First-principles data

Formula	System	Functional	Quadrupole coupling eQVzz/h of ⁶⁹Ga [MHz]	Field-gradient asymmetry η	Net spin on the atom (in its Voronoi cell) [electrons]	Net s spin on the atom (in its PAW sphere) [electrons]	Net p spin on the atom (in its PAW sphere) [electrons]	Net d spin on the atom (in its PAW sphere) [electrons]
gallium nitride	K<sub>Ga</sub>, charge 0, spin 1, about Cs symmetry, nucleus: Ga with 4 N at 1.92 to 1.96 Å, 1.96 Å from the atom with the most spin, mean of 2 alike	HSE	19.4	0.49	-0.004	-0.005	-0.012	0.009